According to PBEsol, CoPd2Ni5Si8 (space group Pm) has an electronic density of states near the Fermi level (within about 0.4 eV) of 0.278 states/eV per atom.
According to PBEsol, a neutral Cs vacancy in CsO2 (space group I4/mmm) (under -2% of biaxial strain in the (001) plane, 24-atom cell, Cs-rich) has a formation energy of 3.38 eV.
According to PBEsol, a neutral aluminum antisite on the antimony site (site 8 of 8) in Al5In3Sb8 (space group Pm, monoclinic) (32-site supercell, all Δμ = 0 relative to the elemental phases) (remark: doubtful) has a formation energy of 1.50 eV.
According to optB88-vdW, the (110) surface plane of NiPdFeMn (space group P4mm, tetragonal) (thickness t = 5.7 Å) has a work function Φ of 4.46 eV.